DFT results

hexagonal ErPdSn in P-62m; DFT-r2SCAN (remark: 4f moments left out); magnetic moment per atom: 0.00 μB/atom